Calculated properties

We ran PBEsol on CuPt6Mg (space group Fm-3m, #225) and found that its calculated bandgap energy is 0.00 eV.
When Fe2RuOsP8 (space group C2/m, #12) is calculated with HSE06, the calculated bandgap energy is 1.25 eV.
We ran r2SCAN+rVV10 on Ti2PS2 (space group C2/m) and found that its calculated bandgap energy is 0.00 eV.
We ran HISS on Ti3NbC4 (space group Pmmm, #47) and found that its calculated bandgap energy is 0.00 eV.